rev-vdW-DF2 gives B2 IrLu (space group No. 221) a spin moment of Ir of 0.00 μB.
BLYP gives IrCaO3 (space group No. 63) a spin moment of Ir of 0.36 μB.